Calculated properties

r²SCAN+D3(BJ)-ATM+SOC gives La substituting for Nb in cubic perovskite BaNbO3 [Pm-3m] (1 in 7) (remark: doubtful: it includes the strain energy of another functional's geometry) a substitution energy of -0.68 eV.

hybrid DFT (HSE06) predicts that a substitutional As impurity at the Pb site (As(Pb)) (site 1 of 2) in orthorhombic Pb3O4 (lead tetroxide) [Pbam, orthorhombic] (substitution level 1/12) (remark: doubtful: it includes the strain energy of another functional's geometry) has a substitution energy of -0.44 eV.

DFT (r2SCAN) predicts that a substitutional B impurity at the N site (B(N)) (next to 5 Sc and 1 Ti) in tetragonal scandium titanium nitride Sc2TiN3 [I4/mmm, tetragonal] (substitution level 1/15) has a substitution energy of 4.69 eV.

hybrid DFT (HSE06) gives a substitutional Cu impurity at the Fe site (Cu(Fe)) in monoclinic FeIr4 intermetallic [C2/m, monoclinic] (substitution level 1/6) (remark: doubtful: it includes the strain energy of another functional's geometry) a substitution energy of 0.98 eV.

hybrid DFT (HSE06) predicts that a substitutional Fe impurity at the Pt site (Fe(Pt)) (next to 2 Ga, 8 Pt and 2 Ti) in tetragonal TiPt6Ga intermetallic [P4/mmm, tetragonal] (substitution level 1/24) has a substitution energy of -0.17 eV.

MACE-MPA-0 (machine-learned potential) predicts that Pt substituting for Ag (5-fold site) in Ag2HPO4 [P3112] (1 in 6) has a substitution energy of 1.27 eV.

DFT (PBEsol) gives a substitutional Ru impurity at the Co site (Ru(Co)) in cubic cobalt iron silicide Co2FeSi [Fm-3m, cubic] (substitution level 1/16) a substitution energy of 0.23 eV.

DFT (PBEsol) predicts that a substitutional As impurity at the Ge site (As(Ge)) (site 1 of 6) in monoclinic Ge11Si [C2, monoclinic] (substitution level 1/44) (remark: doubtful) has a substitution energy of 0.28 eV.

optB88-vdW predicts that a substitutional Pb impurity at the Cu site (Pb(Cu)) in tetragonal potassium copper nickel fluoride K2CuNiF6 [I4/mmm, tetragonal] (substitution level 1/4) (remark: doubtful: it includes the strain energy of another functional's geometry) has a substitution energy of -0.49 eV.

WC gives a substitutional Sb impurity at the Pt site (Sb(Pt)) in a sheet of hafnium tin platinum sulfide HfSnPtS6 (substitution level 1/4) (remark: doubtful: it includes the strain energy of another functional's geometry) a substitution energy of 0.88 eV.

OFR2 gives a substitutional Zn impurity at the Pt site (Zn(Pt)) in trigonal Pt2Al3 intermetallic [P-3m1, trigonal] (substitution level 1/18) (remark: doubtful: it includes the strain energy of another functional's geometry) a substitution energy of 2.43 eV.

DFT (r2SCAN) predicts that a substitutional Zr impurity at the Hf site (Zr(Hf)) in rhombohedral Hf2CSn [R-3m, rhombohedral] (substitution level 1/14) has a substitution energy of -0.13 eV.

LAK gives Na substituting for Sc in AlB2-type ScB2 [P6/mmm] (1 in 8) (remark: doubtful: it includes the strain energy of another functional's geometry) a substitution energy of 3.77 eV.

DFT (PBEsol) gives Pb substituting for In in MnRh2In [Fm-3m] (1 in 8) (remark: not the ground state) a substitution energy of 0.64 eV.

DFT (r2SCAN) gives a substitutional P impurity at the Se site (P(Se)) (6-fold site) in monoclinic potassium lead zirconium selenide K2PbZrSe4 [P2/m, monoclinic] (substitution level 1/16) (remark: doubtful) a substitution energy of 1.97 eV.

hybrid DFT (HSE06) gives a substitutional Zn impurity at the Si site (Zn(Si)) in tetragonal barium copper aluminum silicide BaCuAlSi2 [I-4m2, tetragonal] (substitution level 1/10) a substitution energy of 0.10 eV.

r²SCAN+D3(BJ)-ATM gives a substitutional As impurity at the Se site (As(Se)) (site 4 of 6) in monoclinic copper gallium aluminum selenide Cu3GaAl2Se6 [C2, monoclinic] (substitution level 1/12) a substitution energy of 1.38 eV.

DFT (PBEsol) gives Pb substituting for In in rock-salt InAs [Fm-3m] (1 in 16) (remark: doubtful) a substitution energy of 0.09 eV.

WC predicts that a substitutional Ge impurity at the Pb site (Ge(Pb)) (site 1 of 2) in orthorhombic lead tin selenide Pb3SnSe4 [Pmn21, orthorhombic] (substitution level 1/12) (remark: doubtful: it includes the strain energy of another functional's geometry) has a substitution energy of 0.88 eV.

PET-OMat-S (machine-learned potential) gives Pt substituting for Ni (next to 8 Al and 6 Ni) in RuNi3Al4 [P4/mmm] (1 in 12) a substitution energy of -0.62 eV.

hybrid DFT (HSE06) predicts that a substitutional Ga impurity at the Al site (Ga(Al)) (next to 4 P) in tetragonal Al4P3As [P-4m2, tetragonal] (substitution level 1/16) has a substitution energy of 0.45 eV.

DFT (r2SCAN) predicts that a substitutional Pb impurity at the Al site (Pb(Al)) (site 2 of 4) in trigonal Ga2Al4AsSb5 [P3m1, trigonal] (substitution level 1/16) has a substitution energy of 1.46 eV.

DFT (r2SCAN) predicts that S substituting for Se in a sheet of Mg2SeI2 (1 in 7) has a substitution energy of -0.20 eV.

GAM gives a substitutional Y impurity at the W site (Y(W)) in monoclinic wolframite-type copper(II) tungstate (substitution level 1/4) (remark: not the ground state; doubtful: it includes the strain energy of another functional's geometry) a substitution energy of 1.61 eV.

TM gives Hg substituting for In in MgIn2Ga2 [P4/mbm] (1 in 12) (remark: doubtful: it includes the strain energy of another functional's geometry) a substitution energy of 0.04 eV.

MACE-MPA-0 (machine-learned potential) gives Au substituting for Pd in PdCu4 [C2/m] (1 in 6) a substitution energy of 0.31 eV.

r²SCAN+rVV10 predicts that Ni substituting for Cu in Ba2Cu2SSe2 [C2/m] (1 in 8) (remark: doubtful: it includes the strain energy of another functional's geometry) has a substitution energy of 0.56 eV.

hybrid DFT (HSE06) predicts that a substitutional Ag impurity at the Na site (Ag(Na)) in tetragonal rubidium sodium sulfide RbNaS [P4/nmm, tetragonal] (substitution level 1/8) (remark: doubtful: it includes the strain energy of another functional's geometry) has a substitution energy of 1.36 eV.

rVV10 predicts that a substitutional Bi impurity at the Se site (Bi(Se)) (next to 3 Zr) in trigonal ZrPtSe2Te2 [P3m1, trigonal] (substitution level 1/8) has a substitution energy of 2.03 eV.

PET-OMat-S+D3(BJ) (machine-learned potential) predicts that a substitutional Ge impurity at the As site (Ge(As)) in monoclinic B4P2AsSb [Cm, monoclinic] (substitution level 1/4) has a substitution energy of 0.54 eV.

PET-OMat-S (machine-learned potential) gives a substitutional Ni impurity at the Pt site (Ni(Pt)) in tetragonal TiIrPt2 intermetallic [P4/mmm, tetragonal] (substitution level 1/16) a substitution energy of 0.47 eV.

MACE-MPA-0 (machine-learned potential) gives a substitutional Zn impurity at the Pt site (Zn(Pt)) in tetragonal La2ScPt2 intermetallic [P4/mbm, tetragonal] (substitution level 1/12) a substitution energy of 1.96 eV.